First-principles data

Formula  Case  Functional  Remark  Result
amorphous SiO2 with 4.1 F per nm²  etch step (*O)2SiF2 + Cl(g) → (*O)SiClF2 + *O• (Cl• breaking the Si-O back bond, from the Si side; once the site has reacted with 1 HF), at a site where one Si atom starts bonded to F at 1.56, F at 1.57, O at 1.60, O at 1.60 Å, 1.45 nm² cell  ωB97M-V//r²SCAN+rVV10 with a CCSD(T) cluster correction  this method missed its lab check on barriers; one patch of a glass that a learned potential made; one site of one small amorphous model; semilocal DFT tends to lower or remove radicals' barriers; the surface is metastable, as it has a lower form  E_a from the adsorbed state 1.81 eV; highest overall barrier between any state and a later state on the energy profile 1.81 eV
H-saturated Si(100)-2×1 (two H per dimer, one on each Si)  reaction Si-H* + Ti(OMe)4 → Si-Ti(OMe)3* + MeOH (ligand exchange on a hydrogen-ended surface), 1.18 nm² supercell  HSE06-D3(BJ)//r²SCAN+rVV10  not checked against measurements  activation energy E_a measured from the adsorbed state 1.12 eV; E_TS relative to the separated reactants 0.49 eV; reverse activation energy relative to the adsorbed products 0.70 eV; overall energy barrier including desorption (largest rise from any state to a subsequent one) 1.12 eV
unpassivated RuO2(110) surface  etch step CHF3(g) → CHF2 (on 1 O and 1 Ru) + F (on 1 Ru) (CHF3 breaking its C-F bond), 1.18 nm² surface cell  r²SCAN+rVV10  not checked against measurements; r2SCAN+rVV10's magnetism here may be an artefact  E_a from the adsorbed state 1.65 eV; TS energy relative to separated reactants 0.84 eV; barrier height for the reverse reaction 2.93 eV; highest overall barrier between any state and a later state on the energy profile 1.65 eV
hydroxylated bixbyite In2O3(111), with 3.4 bridging OH per nm²  reaction OH* + MeOH → OMe* + H2O (surface group's replacement), 1.78 nm² cell  rev-vdW-DF2//r²SCAN+rVV10  not checked against measurements; the barrier may be largely the molecule's release from another site  E_a from the adsorbed state 0.50 eV; transition state energy with respect to the isolated reactants -0.53 eV; reverse reaction barrier, largest minimum-to-saddle-point rise 0.25 eV; overall energy barrier including desorption (largest rise from any state to a later one) 1.01 eV
Ge(001)-(2×1) with all other surface sites capped by H  reaction GeCl4(g) → GeCl3* + Cl* (dissociative adsorption) at the two atoms of one dimer (bare Ge and bare Ge), 2.56 nm² surface cell  rev-vdW-DF2//r²SCAN+rVV10  r2SCAN+rVV10 missed its lab check on barriers  E_a from the adsorbed state 0.19 eV; transition state energy with respect to the isolated reactants -0.23 eV; reverse activation barrier E_a(rev) 1.99 eV; energetic span δE, max(E_j − E_i) with state j after state i 0.19 eV
bare α-Al2O3(1-102)  etch step CHF3(g) → CHF2 (on 1 Al and 1 O) + F (on 1 Al) (CHF3 breaking its C-F bond), 1.22 nm² cell  rev-vdW-DF2//r²SCAN+rVV10  not checked against measurements  E_a (from the adsorbed state) 1.30 eV; barrier height relative to the separated reactants 0.68 eV; backward barrier 2.40 eV; overall barrier height (largest energy of any state relative to any preceding state) 1.30 eV
bare HfO2(-111) (monoclinic)  reaction SiH4 → SiH3* + H* (dissociative adsorption), 1.31 nm² supercell  HSE06-D3(BJ)//r²SCAN+rVV10  r2SCAN+rVV10 missed its lab check on barriers; a higher saddle may lie on the way  activation energy E_a measured from the adsorbed state 0.19 eV; E_TS relative to the separated reactants -0.74 eV; reverse activation barrier E_a,r 0.20 eV; overall barrier height, max(E_j − E_i) over all states i and later states j 0.19 eV
β-Si3N4(0001) surface with 6.0 NH2/nm² and 6.0 NH/nm²  reaction N-H* + Cu(hfac)2 → N-Cu(hfac)* + Hhfac (first ligand exchange), 1.50 nm² surface cell  rev-vdW-DF2//r²SCAN+rVV10  r2SCAN+rVV10 missed its lab check on barriers  E_a from the adsorbed state 1.33 eV; transition state energy with respect to the isolated reactants 0.15 eV; reverse activation energy from the adsorbed products 0.21 eV
hydroxylated (110) face of rutile SnO2 with 4.7 terminal OH and 4.7 bridging OH per nm²  reaction O-H* + O-Sn(OMe)3* → (O)2Sn(OMe)2* + MeOH (later ligand exchange; following O-H* + Sn(OMe)4 → O-Sn(OMe)3* + MeOH; the grafted Sn is bonded to one O and one OH of the surface), 1.29 nm² surface cell  rev-vdW-DF2//r²SCAN+rVV10  r2SCAN+rVV10 missed its lab check on barriers; a lower path may exist; sensitive to the slab's thickness; the starting surface has a lower form  activation energy 0.46 eV; reverse activation energy from the adsorbed products 0.33 eV; overall energy barrier including desorption (largest rise from any state to a later one) 0.89 eV
H-terminated InN(0001)  reaction SiH2Cl2(g) + H* → SiH2Cl* + HCl(g) (exchange with a surface group; the molecule's Cl atom bonds to the surface group's H atom, and the rest of the molecule stays on the surface) at a surface In atom, 75% H coverage of the top-layer atoms, lateral cell area 1.30 nm²  rev-vdW-DF2//r²SCAN+rVV10  not checked against measurements; other bonds change too  activation energy from an intermediate 1.27 eV; transition state energy with respect to the isolated reactants 0.19 eV; reverse barrier relative to an intermediate state 0.89 eV; overall energy barrier including desorption (largest rise from any state to a later one) 1.55 eV
bare Pt(111) surface  reaction F* + SiMe3* → SiMe3F (ligand's removal by a reducing agent's fragment; following SiMe3F → SiMe3* + F*; the grafted Si is bonded to one Pt of the surface), 1.07 nm² surface cell  RPBE//r²SCAN+rVV10  not checked against measurements; its electronic state is in doubt  activation energy 0.47 eV; reverse activation energy from the adsorbed products 1.83 eV; overall energy barrier including desorption (largest rise from any state to a later one) 0.47 eV
otherwise clean AlSb(110) surface  reaction H2(g) + Cl* → H* + HCl(g) (exchange with a surface group; the molecule's H atom bonds to the surface group's Cl atom, and the rest of the molecule stays on the surface) at a surface Al atom, neighbouring Sb atom carrying H, lateral cell area 1.61 nm²  rev-vdW-DF2//r²SCAN+rVV10  not checked against measurements  forward barrier from the beginning of the reaction path 1.71 eV; transition state energy with respect to the isolated reactants 1.63 eV; overall energy barrier including desorption (largest rise from any state to a later one) 1.71 eV
Ge(001)-(2×1):Cl  reaction SiH2Cl2(g) + Cl* → H* + SiHCl3(g) (exchange with a surface group; the two bonds swap partners) at a surface Sn atom next to Ge, 2.56 nm² surface cell  ωB97M-V//r²SCAN+rVV10  not checked against measurements  E_a from the adsorbed state 1.44 eV; transition state energy with respect to the isolated reactants 1.11 eV; reverse activation energy from the adsorbed products 1.68 eV; overall energy barrier including desorption (largest rise from any state to a later one) 1.44 eV
bare InAs film surface, (110) orientation  reaction SiH3(NiPr2) → SiH3* + NiPr2* (dissociative adsorption), 1.57 nm² surface cell  HSE06-D3(BJ)//r²SCAN+rVV10  r2SCAN+rVV10 missed its lab check on barriers; a lower path may exist  E_a from the adsorbed state 1.40 eV; transition state energy with respect to the isolated reactants 0.41 eV; reverse activation barrier E_a(rev) 0.73 eV; energetic span δE, max(E_j − E_i) with state j after state i 1.40 eV
bare Si0.5Ge0.5(100), with buckled dimers (p(2×2))  etch step SF6(g) → 2 F (each on 1 Si) + SF4 (on 1 Ge), where the SF4 is held only through its F, with no bond from its S to the surface (SF6 breaking its S-F bond), 1.22 nm² cell  rev-vdW-DF2//r²SCAN+rVV10  not checked against measurements; one random arrangement of the alloy  E_a (from the adsorbed state) 0.22 eV; barrier height relative to the separated reactants -0.02 eV; backward barrier 4.73 eV; overall barrier height (largest energy of any state relative to any preceding state) 0.22 eV
surface site with coordination number 5 on α-AlF3(01-12)  ligand transfer F* + Ga(NMe2)3 → NMe2* + GaF(NMe2)2, which hands NMe2 to a top Al atom (originally bonded to 5 F), 1.92 nm² surface cell  rev-vdW-DF2//r²SCAN+rVV10  r2SCAN+rVV10 missed its lab check on barriers; a higher saddle may lie on the way; a lower path may exist; the saddle may be that of another motion  E_a from the adsorbed state 1.62 eV; TS energy relative to separated reactants -1.24 eV; reverse activation energy from the adsorbed products 0.70 eV
unpassivated β-Ga2O3(010)  reaction TiCl4 → TiCl3* + Cl* (dissociative adsorption), 1.37 nm² surface cell  ωB97M-V//r²SCAN+rVV10  r2SCAN+rVV10 missed its lab check on barriers; a higher saddle may lie on the way; a lower path may exist; other bonds change too; the saddle covers only a later part of the step  forward barrier from the beginning of the reaction path 0.01 eV; transition state energy with respect to the isolated reactants -3.46 eV
bare Co(0001)  reaction F* + SiF3* → SiF4 (ligand's removal by a reducing agent's fragment; following SiF4 → SiF3* + F*; the grafted Si is bonded to one Co of the surface), 0.84 nm² cell  r²SCAN+rVV10  not checked against measurements  activation energy 0.72 eV; reverse activation energy from the adsorbed products 0.01 eV
otherwise clean GaSb(110) surface  reaction Cl* + H* → HCl(g) (recombinative desorption) at two bonded surface atoms (Ga-Cl and Sb-H), 1.58 nm² surface cell  ωB97M-V//r²SCAN+rVV10  r2SCAN+rVV10 missed its lab check on barriers  activation energy 1.60 eV; reverse activation energy from the adsorbed products 0.75 eV
unpassivated Cu2O(111) surface  etch step COF2(g) → COF (on 1 Cu and 1 O) + F (on 2 Cu), with the surface's Cu-Cu formed, and Cu-Cu, Cu-Cu, Cu-O and Cu-O parted (COF2 breaking its C-F bond), 1.24 nm² surface cell  r²SCAN+rVV10  not checked against measurements; the path starts from an adduct; the reference surface relaxed to a lower form; the saddle covers only a later part of the step; the surface is metastable, as it has a lower form  E_a from the adsorbed state 0.22 eV; TS energy relative to separated reactants -0.64 eV; highest overall barrier between any state and a later state on the energy profile 0.22 eV
HfF4(100)  ligand transfer F* + GaCl3 → Cl* + GaFCl2, which hands Cl to a top Hf atom (originally bonded to 6 F), 1.52 nm² surface cell  r²SCAN+rVV10  this method missed its lab check on barriers; a higher saddle may lie on the way  E_a from the adsorbed state 0.45 eV; TS energy relative to separated reactants -0.92 eV; reverse activation energy from the adsorbed products 0.08 eV; overall barrier including desorption (largest rise from any state to a later one) 1.96 eV
(10-10)-oriented AlN functionalized with a single NH2 at every surface Al site and a single H at every surface N site  reaction N-AlMeCl* + NH2 → N-AlMe(NH2)* + Cl (ligand's substitution by a radical; following N-H* + AlMe2Cl → N-AlMeCl* + CH4; the grafted Al is bonded to one N and one NH2 of the surface), 0.93 nm² supercell  RPBE//r²SCAN+rVV10  not checked against measurements  activation energy E_a measured from the adsorbed state 0.74 eV; E_TS relative to the separated reactants 0.73 eV; reverse activation energy relative to the adsorbed products 0.92 eV; overall energy barrier including desorption (largest rise from any state to a subsequent one) 0.97 eV
amorphous GeSe2  reaction Ge-Se + H2O → Ge-OH + H-Se of one molecule with one Ge-Se bond, at the bond with the lowest transition state found  PBE0-D3(BJ) on r²SCAN+rVV10 geometries  barely checked against measurements; a learned potential made the glass; probably about 0.2 eV too low, to judge by coupled cluster on molecules  E_TS − E(lowest state of the molecule beside the bond) 0.80 eV
MgAl2O4 in the amorphous state  reaction Al-O + HF → Al-F + H-O of one molecule with one Al-O bond, via the lowest-energy TS located among the bonds studied  r²SCAN+rVV10  barely checked against measurements; a learned potential made the glass; probably about 0.2 eV too low, to judge by coupled cluster on molecules; the search is unsure in glasses with a metal; the molecule may have easier ways to react; the attacked bond doesn't fully break; a higher saddle may lie on the way; includes the molecule's move from another atom, where it may react more easily  E_TS − E(lowest state of the molecule beside the bond) 0.12 eV